DFT results

Crystal & Space group & Method & Result \\
\hline
tetragonal Co2MoSi & P4/mmm & r2SCAN & DOS at E_F 0.54 per eV per atom \\
HfMn4P2 & P42/mnm & r2SCAN & mean atomic volume 12.9 Å3/atom \\
monoclinic CCuY & C2/m & r2SCAN & real relative permittivity (n² − k²) at 633 nm -0.74; ε_2 at 633 nm 13 \\
monoclinic LaVO2(IO3)4·H2O & P2_1 & r2SCAN & conduction-band effective mass 26.00 m₀ \\
tetragonal Al4CuGa3Sr2 & P-4m2 & r2SCAN & absorption cross section per unit volume of a small sphere in water from 400 to 700 nm 10 μm²/μm³; absorption cross section per unit volume of a small sphere in water from 700 to 1350 nm 6.0 μm²/μm³ \\
hexagonal Bi2IrY6 & P-62m & r2SCAN+rVV10 & V_zz(Bi) -5.37 ×10²¹ V/m²; EFG asymmetry (Bi) 0.00; abs(C_Q) for Bi 54.8 MHz; highest nuclear quadrupole resonance frequency of bismuth 9.13 MHz \\
Pu(OH)2Cl & P21/m & r2SCAN+U & average Bader volume of Pu 17.9 Å^3; average Bader volume of O 13.0 Å^3; average Bader volume of H 2.5 Å^3; average Bader volume of Cl 27.3 Å^3 \\
tetragonal Al9HfSc2 & P4/mmm & r2SCAN & ε_2^inter(3 eV) 20; ε_2^inter(5 eV) 12 \\
tetragonal CoGe3Nd & I4mm & r2SCAN & mean atoms-in-molecules (AIM) charge on Nd 1.56 e; mean atoms-in-molecules (AIM) charge on Co -0.47 e; mean atoms-in-molecules (AIM) charge on Ge -0.36 e \\
monoclinic CCo2P2Sr2 & C2/m & HSE06 & maximum absolute site-projected moment within Co spheres 1.53 Bohr magnetons \\
tetragonal InPd9Sb2 & P4/mmm & r2SCAN & NN Pd–Sb separation 2.79 Å; shortest Pd–Pd distance 2.81 Å; NN Pd–In separation 2.84 Å \\
tetragonal Ca2F8U & I4/mmm & HSE06 & computed minimum direct band gap 3.46 eV \\